DFT results

When Sc₂PdAg (No. 225) is calculated with HSE06 hybrid DFT, the computed electronic band gap is 0.00 eV.
When the (11-20) surface plane of TaTi₂O₆ (No. 162) (thickness t = 7.4 Å) is calculated with HSE06 hybrid DFT (remark: doubtful), the computed electronic band gap is 0.35 eV.